compound & case & theory & remark & absolute electrostatic potential energy difference between the vacuum regions on either side of the slab [eV] & shift in bulk-based ionization potential from the bare-slab value (averaged over both surfaces) [eV] \\
\hline
freestanding (001)-oriented tetragonal Hf$_{0.5}$Zr$_{0.5}$O$_{2}$ (P42/nmc) thin film with a thickness of 6 cation layers & Miller indices referred to a 3.6 × 3.6 × 5.2 Å cell, alternating Hf and Zr planes, 2 NH$_{3}$ adsorbed per 26 Å² cell on each surface & r2SCAN+rVV10 & not checked against measurements; it may have no barrier to the lower form; sensitive to the arrangement of H; only metastable & 0.00 & -3.54 \\